Computed values

## TiV₂N (No. 129)
PET-OMat-S (machine-learned potential) results
minimum optical phonon frequency ω_min at the Γ point (imaginary modes negative): 112.9 cm-1

## Mn4S3Se (P3m1)
SevenNet-l3i5 (machine-learned potential) results
minimum optical phonon frequency ω_min at the Γ point (imaginary modes negative): 38.15 cm-1

## ScMnSi (P4/nmm)
r²SCAN results
minimum optical phonon frequency ω_min at the Γ point (imaginary modes negative): 173.6 cm-1

## Rb2SrSn2Se4 (C2/m)
MACE-MPA-0 (machine-learned potential) results
minimum optical phonon frequency ω_min at the Γ point (imaginary modes negative): 27.93 cm-1

## FeCoNi₃ (No. 44)
PET-OMat-S (machine-learned potential) results
minimum optical phonon frequency ω_min at the Γ point (imaginary modes negative): 116.6 cm-1

## TaNb₃As₄ (No. 8)
MACE-MPA-0 (machine-learned potential) results
minimum optical phonon frequency ω_min at the Γ point (imaginary modes negative): 105.1 cm-1

## Al2SSe2 (Cc)
PET-OMat-S (machine-learned potential) results
minimum optical phonon frequency ω_min at the Γ point (imaginary modes negative): 59.53 cm-1

## YZn₂Ga (No. 63)
PET-OMAD-S (machine-learned potential) results
minimum optical phonon frequency ω_min at the Γ point (imaginary modes negative): 79.69 cm-1

## C12H10Cl2CdN2O4 (P-1)
SevenNet-l3i5+D3(BJ) (machine-learned potential) results
minimum optical phonon frequency ω_min at the Γ point (imaginary modes negative): 24.99 cm-1

## TlH3Cu2S2O10 (C2/m)
SevenNet-0 (machine-learned potential) results
minimum optical phonon frequency ω_min at the Γ point (imaginary modes negative): -431.6 cm-1

## VMoCo₈ (No. 83)
SevenNet-0 (machine-learned potential) results
minimum optical phonon frequency ω_min at the Γ point (imaginary modes negative): 123.8 cm-1

## VSiC₂ (No. 160)
PBEsol results
minimum optical phonon frequency ω_min at the Γ point (imaginary modes negative): 167.5 cm-1

## FeCuGa2 (P4/mmm)
SevenNet-0 (machine-learned potential) results
minimum optical phonon frequency ω_min at the Γ point (imaginary modes negative): 86.73 cm-1

## Pd₂CuAl₄ (No. 166)
SevenNet-0 (machine-learned potential) results
minimum optical phonon frequency ω_min at the Γ point (imaginary modes negative): 61.56 cm-1

## Pb₄GaTaO₈ (No. 65)
MACE-MPA-0 (machine-learned potential) results
minimum optical phonon frequency ω_min at the Γ point (imaginary modes negative): -110.8 cm-1

## Sc3IrZn2 (P4/mmm)
PET-OMat-S (machine-learned potential) results
minimum optical phonon frequency ω_min at the Γ point (imaginary modes negative): 92.27 cm-1